DFT results

KTlFeCl5 (C2/c, #15) by r²SCAN+U+rVV10 -> nearest neighbours (Fe–Cl) 2.19 Å, nearest neighbours (Tl–Cl) 2.83 Å, nearest neighbours (K–Cl) 3.05 Å
Na4In3GaS8 (R-3m, #166) by r²SCAN shifted to the HSE06 gap -> calculated onset above band gap 0.78 eV, onset of direct absorption at 10 per μm 4.05 eV, direct absorption at 589 nm 0.00 per μm, efficiency of an ideal solar cell 0.5 μm thick by direct absorption 4.3 %
Ca2Pt2Ag (Immm, #71) by r²SCAN -> interband ε2 (3 eV) 9.3, interband ε2 (5 eV) 6.1
SrMn2PN2 (P2_1, #4) by r²SCAN -> electrons per atom (filled shells, Mn 3d) 5.6, band centre from the Fermi level (filled shells, Mn 3d) -3.07 eV, electrons per atom (filled shells, P 3p) 3.9, band centre from the Fermi level (filled shells, P 3p) -3.75 eV, electrons per atom (filled shells, N 2p) 4.2, band centre from the Fermi level (filled shells, N 2p) -4.16 eV
Mg2VO4 (I4_1/amd, #141) by r²SCAN+U -> electron effective mass 6.20 electron masses
ordered CdTe0.5Se0.5 (P-4m2, #115) by GW (G0W0 from r²SCAN) -> calculated band gap 1.59 eV
RbGdMnTe3 (Cmcm, #63) by HSE -> calculated least direct gap 2.31 eV, calculated band gap with spin-orbit coupling 2.00 eV
Cs3Rb4NaBr8 (R-3m) by r²SCAN+rVV10 -> volume 41.2 Å³ per atom
K4P2O7 (TKPP) (P6_3/mmc, #194) by r²SCAN -> electron density of states mass 0.63 m_e, effective density of conduction states at 300 K 1.2e+19 per cm³, distance to the next conduction band 0.37 eV, hole mass 3.6 m_e, hole density of states mass 5.3 m_e, effective density of valence states at 300 K 3.1e+20 per cm³
CaPt2Ge2 (P4/nmm) by r²SCAN -> mean Bader basin volume (Ca) 13.6 Å³, mean Bader basin volume (Pt) 24.1 Å³, mean Bader basin volume (Ge) 16.1 Å³
CoCN2 (P63/mmc) by r²SCAN -> shear modulus 39.2 GPa, Young's modulus 106 GPa, Poisson ratio 0.36, density 4.04 g/cm³, hydrostatic bulk modulus 109 GPa, universal anisotropy index 3.0
Sc2ZnGa3 (P3m1) by r²SCAN -> mean interband ε2 from 800 to 2500 nm 27